With rev-vdW-DF2, we obtain for the elementary step NH₃* → NH₂* + H* on PF₃-covered Mo(110) with 3.6 preadsorbed PF₃ per nm² (1.12 nm² cell) (remark: not checked against measurements) an energy of reaction with all species adsorbed separately of -0.63 eV.